DFT results

Within transition-state theory on HSE06-D3(BJ)//r²SCAN+rVV10, the reaction [C2F3O2]* + Mo(CO)6 → [C2F3O2]Mo(CO)5* + CO at a full inhibitor layer of CF3COOH (bound by CF3COOH + NH2* → C2O2F3* + NH3; 3.4 per nm²), less one molecule per cell, on a-Si$_3$N$_4$ surface bearing 4.3 NH$_2$ groups and 4.3 NH groups per nm² (1.16 nm² surface unit cell, gas-phase pressure of 10 Pa) (remark: not checked against measurements; its edge-sharing tetrahedra may be unusually reactive; one patch of a glass that a learned potential made; the slab has a lower form; with estimated vibrations) is found to have an Arrhenius activation energy of the reaction from the adsorbed state at 250 °C of 1.52 eV, a log k (base 10, k in s⁻¹) for the surface reaction from the adsorbed state at 250 °C of -1.8, a log k$_b$ (base 10, backward reaction, s⁻¹) at 250 °C of 7.9 and a lg of the reactive collision probability at the surface at 250 °C of -12.9.
an isolated pair of neutral Si and Br atoms (lowest electronic state found, relative to the separate atoms) was studied in scalar-relativistic PBE0 (remark: not checked against measurements), where its E$_{int}$ at R = 0.5 Å equals 1005.8 eV, its E$_{int}$ at R = 0.6 Å equals 570.3 eV, its E$_{int}$ at R = 0.7 Å equals 333.8 eV, its E$_{int}$ at R = 0.8 Å equals 208.2 eV, its E$_{int}$ at R = 0.9 Å equals 136.6 eV and its E$_{int}$ at R = 1 Å equals 92.04 eV.
Within B2GP-PLYP-D3(BJ)//ωB97X-D3(BJ), gaseous Zr(NH2)2 (name: diamidozirconium) (remark: not checked against measurements; spin-contaminated) is found to have a first VDE of the corresponding monoanion of 0.52 eV.
S replacing N at a mixed edge–screw threading dislocation with an a+c Burgers vector in gallium nitride in P6$_3$mc (1/3⟨11-23⟩(1$\bar{1}$00) slip system, dislocation line along [0001], lowest-energy core configuration found, 1 defect per 10.4 Å of dislocation length) was studied in r2SCAN (remark: not checked against measurements), where its charge transition level ε(+1/0) at the dislocation core, relative to the bulk VBM equals 1.48 eV and its charge transition level ε(0/-1) at the dislocation core, relative to the bulk VBM equals 1.54 eV.
rhodium aluminide in Pm$\bar{3}$m (0.2 at% Al above stoichiometry) was studied in PBEsol + transition-state theory with r²SCAN vibrations (remark: the same calculation in r2SCAN missed its lab check on diffusion in compounds; a lower path may exist), where its diffusion activation energy Q at 300 °C for net transport of entire formula units (not tracer diffusion) equals 4.00 eV, its log10[D$_f$.u. (cm² s⁻¹)] for net mass transport of complete formula units, not tracer diffusion, at 100 °C equals -55.1, its log10[D$_f$.u. (cm² s⁻¹)] for net mass transport of complete formula units, not tracer diffusion, at 300 °C equals -36.2 and its log10[D$_f$.u. (cm² s⁻¹)] for net mass transport of complete formula units, not tracer diffusion, at 400 °C equals -31.0.
Within PBEsol + Landauer transport, Sc-decorated Σ5 (210)[001] symmetric tilt GB in face-centred cubic Cu (taking the place of copper atoms, 7.0 solute atoms per square nanometre) (remark: the same calculation in r2SCAN missed its lab check on pure metals' clean boundaries; the solute changed the boundary's structure; may not be converged) is found to have an increase in resistance-area product over the clean boundary of 0.361 fΩ m², an AR of 0.500 fΩ m², an average probability of electron reflection of 36.7 % and a ballistic Landauer conductance per unit area of 0.7344 ×10¹⁵ S/m².
Within ωB97M-V//ωB97X-D3(BJ), gaseous C6F14 (name: perfluorohexane) (remark: not checked against measurements) is found to have an adiabatic electron affinity (anion strongly elongated) of 0.11 eV and a VDE at the anion's greatly elongated equilibrium geometry of 3.19 eV.
the homogeneous gas-phase protolytic reaction between SiH$_4$ and HI producing SiH$_3$I and H$_2$ was studied in transition-state theory with Eckart tunneling on ωB97M-V//ωB97X-D3(BJ) (remark: this method missed its lab check on rates), where its log10 of the per-collision reaction probability at 100 °C in the high-pressure limit equals -25.1, its log10 of the per-collision reaction probability at 200 °C in the high-pressure limit equals -20.4, its log10 of the per-collision reaction probability at 300 °C in the high-pressure limit equals -17.2 and its log10 of the per-collision reaction probability at 400 °C in the high-pressure limit equals -15.0.
the reaction TiBr2* → TiBr* + Br* on Si-terminated C54-TiSi2(111) was studied in rev-vdW-DF2 (remark: this method missed its lab check), where its intrinsic activation energy of the surface step, from the adsorbed reactant equals 0.33 eV.
Ge replacing Nb at the coherent twin interface with (112) twin plane in niobium in Im$\bar{3}$m (after shear displacement parallel to the boundary plane, starting from the ideal structure) was studied in RPBE on r²SCAN geometries (remark: not checked against measurements; the reference site may not be converged), where its E$_{seg}$ at the site nearest the fault plane, negative for binding equals -0.119 eV.
The reaction B-O + H2O → B-OH + H-O of one molecule with one B-O bond in amorphous Si$_{28}$B$_6$P$_4$O$_{75}$ (BPSG, 3 B : 2 P : 14 Si) (at one 1.37 Å bond picked as typical, with the attacked B bonded to 3 O, and the leaving O to 1 B and 1 Si at an angle of 138° to the bond, before the molecule comes) was studied in r²SCAN+rVV10 (remark: the glass is a bond-switching model), where its net charge on the attacked B by Bader partitioning equals 2.44 e and its Bader charge of the leaving oxygen equals -1.64 e.
Within r²SCAN+rVV10//rev-vdW-DF2, Al(CH$_3$)Br* on Al-terminated Al$_3$Ti(110) (remark: the same calculation in rev-vdW-DF2 missed its lab check) is found to have a formation energy relative to Al(s), HBr(g), CH$_4$(g) and H$_2$(g) of -1.78 eV.
the 8-formula-unit anatase TiO$_2$ supercell with 6 Sn substituted for Ti (single SQS, relaxed to zero stress, space group C2/m, ideal anatase axes with a ≤ b, single domain at 0 K and constant strain) was studied in LDA (remark: the same calculation in r2SCAN+rVV10 missed its lab check), where its directionally averaged static relative permittivity ε$_r$ equals 12.9, its static ε$_r$ (E ∥ a) equals 13.7, its static ε$_r$ along b equals 14.2 and its c-axis static κ equals 10.9.
Pca2₁ Hf$_{0.5}$Zr$_{0.5}$O$_2$ with 6.25% Eu on cation sites, compensated by vacancies on 1.56% of O sites (fully relaxed, single Hf$_{15}$Zr$_{15}$Eu$_2$O$_{63}$ SQS) was studied in PBEsol (remark: not checked against measurements), where its Hill-averaged bulk modulus equals 204 GPa and its modulus of rigidity (Hill average) equals 98 GPa.
Within PBEsol, nickel monosilicide in Pnma (remark: not checked against measurements) is found to have a Schottky defect formation energy per formula unit, non-interacting defects of 2.89 eV, an antisite defect pair formation energy in the dilute limit, without binding energy of 4.12 eV, an E$_{FP}$(Ni) for a non-interacting vacancy and interstitial of 2.63 eV and an E$_{FP}$(Si) for a non-interacting vacancy and interstitial of 5.19 eV.
a single F adatom on bare AlN(10-10) was studied in PBEsol (remark: the same calculation in r2SCAN+rVV10 missed its lab check on barriers), where its activation energy for surface diffusion by hopping, second-lowest-barrier direction equals 2.834 eV.